Simulation summary

Calculations on the (1 1 0) face of cubic Cu (Fm-3m, cubic) (10.1 Å thin film) with PW91 yield an electronic density of states near the Fermi level (within about 0.2 eV) of 0.309 states/eV per atom.
With PBE, we obtain for orthorhombic Pt3ZnS5O (Amm2, orthorhombic) an electronic density of states near the Fermi level (within about 0.4 eV) of 0.237 states/eV per atom.
Calculations on rhombohedral Sn2SeTe (R-3m, rhombohedral) with PBE yield a unit-cell parameter a of 4.404 Å and a cell length c of 43.07 Å.
With PBE, we obtain for the (0 0 1) face of orthorhombic TiAl4 (Immm, orthorhombic) (14.0 Å thin film) an average nearest-neighbor distance ⟨dNN⟩ of 2.788 Å, a height difference between the highest and lowest nuclei in the film of 12.78 Å and a separation of the closest pair of atoms of 2.748 Å.
With revPBE, we obtain for monoclinic HfZrSi2 (P2_1/m, monoclinic) an electronic density of states near the Fermi level (within about 0.2 eV) of 0.252 states/eV per atom.
With SevenNet-0 (machine-learned potential), we obtain for rhombohedral HgSnCO (R3m, rhombohedral) a wavenumber of the lowest-lying optical phonon at the Brillouin zone centre (negative if imaginary) of 43.10 1/cm.
With LDA, we obtain for the (1 0 0) face of triclinic CuV2O6 (13.3 Å thin film) a work function φ of 6.5 eV.
Calculations on a 2D slab of BiSb5Se9 with PBEsol yield a formation energy per atom of -0.3 eV/atom.
Calculations on the (1 1 0) face of α-CsCl (Pm-3m, cubic) (11.5 Å thin film) with TPSS yield an E_vac − E_VBM of 5.5 eV. Experimentally, CsCl (Pm-3m) has an ionisation energy of 7.71 eV (photoelectric threshold).
Calculations on Si on the Al site (SiAl) (site 3 of 7) in tetragonal Ti4NiAl11 (P4mm, tetragonal) (9.09% Si doping) with PBE yield an electronic density of states near the Fermi level (within about 0.4 eV) of 0.492 states/eV per atom, a M_tot per cell of 0.000 Bohr magnetons, a maximum local spin moment of 0.000 Bohr magnetons and a DOS spin polarization near EF of -1.48 %.
With PBE, we obtain for Pd on the Co site (PdCo) in fluorite-type CoSi2 (1 out of 8) an electronic density of states near the Fermi level (within about 0.4 eV) of 0.321 states/eV per atom.
Calculations on a (111) film of Pd (about 9 Å thick, with Pt for the outermost Pd) with PBEsol yield an electronic density of states near the Fermi level (within about 0.2 eV) of 2.073 states/eV per atom.